{"formula": "HfZrO4", "sg": "Pc", "case": "Mg on Hf's site next to Ti on Hf's site, polar orthorhombic phase, Hf and Zr in alternate (001) planes, charge -2, atom: Mg with 7 O at 2.05 to 2.52 Å, part of the defect", "xc": "HSE06 ΔSCF on r²SCAN geometries", "remark": "such values missed their lab check, which had only other elements; the frozen core may make Mg's shifts 10 to 20% too large", "Mg 2p XPS chemical shift vs. Mg on the Hf site (q = -2) [eV]": 0.11}